Cs<sub>2</sub>TiO(P<sub>2</sub>O<sub>7</sub>) (Pnma) by r2SCAN -> electron density of states mass 7.8 m_e, effective density of conduction states at 300 K 5.5e+20 per cm³, distance to the next conduction band 0.00 eV, hole mass 7.5 m_e, hole density of states mass 17 m_e, effective density of valence states at 300 K 1.8e+21 per cm³
V<sub>5</sub>Si<sub>3</sub>N (P6<sub>3</sub>/mcm) by r2SCAN -> mean Bader charge (V) 1.02 e, mean Bader charge (Si) -1.18 e, mean Bader charge (N) -1.58 e